compound; symmetry; case; method; remark; result
WSSe; P-3m1, no. 164; neutral Cu interstitial (Cu_i), under +1.5% of biaxial strain in the (0001) plane (on the ordered crystal's own axes), 24-atom cell, from the pure elements; MACE-MPA-0 (machine-learned potential); doubtful: it includes the strain energy of another functional's geometry; defect formation enthalpy ΔHf 1.3 eV
rosiaite-type strontium metaantimonate; -; (10-11) face, 10.5 Å film; GGA-PBEsol; -; "average nearest-neighbor distance ⟨dNN⟩ 2.034 Å; extent of the slab's atomic coordinates along the surface normal 9.248 Å; minimum interatomic distance 1.870 Å"
InAlBi2; Amm2, no. 38; -; GGA-PBEsol; -; "lattice parameter a 5.410 Å; lattice parameter b 6.041 Å; lattice parameter c 6.660 Å; calculated density 8.541 g/cm3; average nearest-neighbor distance ⟨dNN⟩ 3.033 Å; minimum interatomic distance 3.032 Å"
cubic germanium telluride; -; (100) face, 6.0 Å film; RPBE; -; ionisation energy 3.9 eV
In2GaAs3; -; (11-20) film, about 11 Å thick ({110} on the underlying cubic axes), with Sb for the outermost As; HSE06@PBE; -; calculated lowest direct band-gap energy E_dir 1.102 eV
Ge4SeS3; -; sheet; PET-OMAD-S (machine-learned potential); -; ΔEf -0.2 eV/atom
CaN2; I4/mmm; (100) surface, 3.5 Å film; r²SCAN; -; calculated energy band gap 0.0 eV
SiGe; Cm, no. 8; -; GGA-PBEsol; -; "lattice parameter a 9.553 Å; lattice parameter b 3.918 Å; lattice parameter c 15.21 Å; β angle of the conventional unit cell 108.3 °"